- SiNH6F (R3m), at 0.5 GPa: HSE06+D3 calculated band gap Eg 6.61 eV
- triclinic As4 Ca2 In2 Sr1 (P-1, #2), atomic ordering with P-1 symmetry: PET-OMAD-S (machine-learned potential) max. Γ phonon freq. (computed cell) 338.5 1/cm, configurational energy (C2/m ordering taken as zero) -5.167 meV/atom
- orthorhombic Ba1 H5 Rh1 Sr1 (Imm2, #44): PBEsol isotropic shear modulus μ (Hill approximation) 22.72 GPa, modulus of elasticity (Hill average) 57.46 GPa, Hill-averaged Poisson ratio 0.264, longitudinal wave speed cL in a polycrystal 3.869 km s⁻¹, polycrystalline shear wave velocity 2.189 km s⁻¹
- hexagonal Co1 Cu7 (P-6m2, #187): PBEsol net spin moment 0.14 μB/atom
- orthorhombic Cd4 Se7 Te1 Zn4 (Pmm2, #25), +1.5% shear, axes [001] and [100]: evGW@r2SCAN calculated band gap Eg 1.66 eV
- triclinic Ag2 Al1 Ga1 Se6 Zn2 (P1, #1), [010] axis strained uniaxially by -3%: PBEsol average volume per atom 23.4 A^3/atom
- TaFeTe2 (P3m1), spins up-up-down: r2SCAN+D3(BJ) (remark: doubtful) average volume per atom 24.2 A^3/atom
- rhombohedral Gd1 Mg2 Pt9 (R-3m, #166): OFR2 average volume per atom 17.4 A^3/atom
- Cs2Sr2STe2 (C2/m): WC (remark: doubtful: it includes the strain energy of another functional's geometry) ΔEf -1.55 eV per atom
- monoclinic I3 In1 Mn1 (C2/m, #12): r2SCAN+rVV10 lattice parameter a 13.64 Å, unit cell dimension b 10.70 Å, c 5.400 Å, ρ_calc 4.638 g cm⁻³, mean NN distance 2.810 Å, ∠(a, c) of the conventional cell 90.59 °
- monoclinic C12H14N4O2 (P21/c, #14), under 3 GPa: r2SCANh calculated smallest valence-to-conduction band gap at the same k-point 4.077 eV
- orthorhombic P1 Ru1 (Immm, #71): HSE06 calculated band gap Eg 0.00 eV
- tetragonal Cl1 Mo1 Ru1 S4 (P4/nmm, #129): rVV10 calculated band gap Eg 0.00 eV
- monoclinic C8H8Br4 (P21/c, #14), under 1 GPa: DD-PBE0 calculated smallest valence-to-conduction band gap at the same k-point 5.605 eV
- Pb3CdS4 (Imma): r2SCAN harmonic average of the effective mass of holes over crystal directions 0.259 m₀, configurational energy (P4/mmm ordering taken as zero) -12.71 meV/atom
- Cr3Co7 (C2/m), on the lattice of Cr3Ir7: HSE06 density of states within about 0.2 eV of the Fermi energy 0.187 states/eV per atom, spin polarisation in the vicinity of the Fermi level 76.82 %, maximum atom-resolved spin moment 3.497 μB